Simulation summary

Formula; Space group; System; Method; Result
trigonal magnesium germanium nitride (MgGeN2); P3m1, #156; point defect Ga_Ge, substituted fraction x = 1/9; DFT (PBEsol); "lattice parameter a 3.202 Å; lattice constant c 5.389 Å; mean nearest-neighbor distance dNN of the dopant site 1.846 Å; change in average atomic volume -0.040 %"
orthorhombic HfRu2IrO8; Pmmm, #47; -; DFT (PBEsol); average DOS within approximately ±0.4 eV of the Fermi level 0.574 states/eV per atom
tetragonal LaYV2O8; I-4m2, #119; (100)-oriented surface, slab thickness = 3.6 Å; DFT (PBEsol); electron affinity 3.55 eV
CdI2-type hafnium diselenide; -; point defect Zr_Hf, substituted fraction x = 1/9; PET-OMat-S+D3(BJ) (machine-learned potential); substitution energy E_sub -0.01 eV